First-principles data

Q: What does HSE06 give for S8 V9 (P1) (remark: doubtful: the average over energy may be far from the value at the Fermi level itself, and can even change the other way)?
A: The density of states N(E) averaged over approximately EF ± 0.4 eV is 0.407 states/eV per atom.

Q: What does MS1 give for S4 Se4 Ta1 W3 (Pmm2)?
A: The density of states N(E) averaged over approximately EF ± 0.4 eV is 0.280 states/eV per atom.

Task: estimate the LAK result for Hf1 Si2 (C2/c).
Answer: density of states N(E) averaged over approximately EF ± 0.4 eV 0.237 states/eV per atom

Q: What does rev-vdW-DF2 give for ordered NiS0.5Se1.5 (C2/m)?
A: The density of states N(E) averaged over approximately EF ± 0.4 eV is 0.495 states/eV per atom.

Task: estimate the MGGAC result for the C_i^{×} defect in Cu1 S3 Se1 Sn2 (R-3m) (periodic cell with 28 atoms).
Answer: density of states N(E) averaged over approximately EF ± 0.4 eV 0.175 states/eV per atom

Q: What does HSE12s give for the In_Si defect in La1 Si1 Zn1 (P63/mmc) (sublattice concentration 1/12)?
A: The density of states N(E) averaged over approximately EF ± 0.4 eV is 0.530 states/eV per atom.

Task: estimate the BEEF-vdW result for the C_i^{×} defect in In1 La3 O3 (C2/m) (periodic cell with 28 atoms) (remark: doubtful).
Answer: density of states N(E) averaged over approximately EF ± 0.4 eV 0.296 states/eV per atom

Q: What does GGA-PBEsol give for a neutral Ni-on-Ge antisite in Heusler LiNi2Ge (Fm-3m) (32-atom cell)?
A: The density of states N(E) averaged over approximately EF ± 0.4 eV is 0.662 states/eV per atom.

Q: What does HSE06 give for the Sn_Ge defect (8-fold site) in Ge2 Hf1 (C2/c) (sublattice concentration 1/20)?
A: The density of states N(E) averaged over approximately EF ± 0.4 eV is 0.237 states/eV per atom.

Q: What does GGA-PBEsol give for W3MoN4 (Pmn21)?
A: The density of states N(E) averaged over approximately EF ± 0.4 eV is 0.523 states/eV per atom.

Task: estimate the r²SCAN result for HfTaW2C4 (P-1).
Answer: density of states N(E) averaged over approximately EF ± 0.4 eV 0.225 states/eV per atom

Task: estimate the r²SCAN result for the N_i^{×} defect in Ir4 La3 P4 (Immm) (periodic cell with 33 atoms).
Answer: density of states N(E) averaged over approximately EF ± 0.4 eV 0.365 states/eV per atom

Task: estimate the LDA result for a neutral H interstitial in Ca4Al3Si (Pmm2) (32-atom cell).
Answer: density of states N(E) averaged over approximately EF ± 0.4 eV 0.584 states/eV per atom

Q: What does r²SCAN give for Al4 Ga3 Sr2 Zn1 (P-4m2)?
A: The density of states N(E) averaged over approximately EF ± 0.4 eV is 0.225 states/eV per atom.

Q: What does r²SCAN give for Nb2Mo16C9 (C2/m) (close pair)?
A: The density of states N(E) averaged over approximately EF ± 0.4 eV is 0.576 states/eV per atom and the E(pair) − E(isolated defects) is 0.066 eV.

Q: What does r²SCAN give for the Va_Ca^{×} defect in Ca2 Rh3 Ru1 Si4 (P-4m2) (periodic cell with 30 atoms)?
A: The density of states N(E) averaged over approximately EF ± 0.4 eV is 0.391 states/eV per atom.

Task: estimate the SG4 result for the Va_O^{×} defect (site 7 of 8) in ordered Hf0.5Ti0.5TaO4 (Cm) (periodic cell with 36 atoms) (remark: doubtful: the average over energy may be far from the value at the Fermi level itself, and can even change the other way).
Answer: density of states N(E) averaged over approximately EF ± 0.4 eV 0.307 states/eV per atom

Task: estimate the HSE06 result for the Cd_Au defect in Ag1 Au1 Mg2 (Fm-3m) (sublattice concentration 1/16).
Answer: density of states N(E) averaged over approximately EF ± 0.4 eV 0.249 states/eV per atom

Task: estimate the GGA-PBEsol result for the Hf_Pu defect in C1 Pu1 Ru3 (Pm-3m) (14.3% Hf doping).
Answer: density of states N(E) averaged over approximately EF ± 0.4 eV 1.514 states/eV per atom, DOS spin polarization near EF 72.28 %, total spin magnetic moment of the cell 22.98 μB and maximum atom-resolved spin moment 4.237 μB

Q: What does r²SCAN give for the Ta_Nb defect (site 3 of 3) in C6 Nb3 V2 W1 (Pm) (sublattice concentration 1/6)?
A: The density of states N(E) averaged over approximately EF ± 0.4 eV is 0.421 states/eV per atom.

Q: What does GGA-PBEsol give for the N_i^{×} defect in B6 Ce5 Fe2 (R-3m) (periodic cell with 52 atoms)?
A: The density of states N(E) averaged over approximately EF ± 0.4 eV is 1.042 states/eV per atom.

Task: estimate the HSE06 result for the La_Sr defect in Mg1 Pt2 Sr1 Zn1 (I-4m2) (sublattice concentration 1/5).
Answer: density of states N(E) averaged over approximately EF ± 0.4 eV 0.315 states/eV per atom

Q: What does r2SCAN+SOC give for the Va_Hf^{×} defect (site 1 of 3) in C1 Hf3 N5 Zr3 (P3m1) (periodic cell with 36 atoms)?
A: The density of states N(E) averaged over approximately EF ± 0.4 eV is 0.237 states/eV per atom.

Task: estimate the optB88-vdW result for the Pb_Si defect (site 1 of 2) in Pt2 Si1 (P31m) (sublattice concentration 1/9).
Answer: density of states N(E) averaged over approximately EF ± 0.4 eV 0.193 states/eV per atom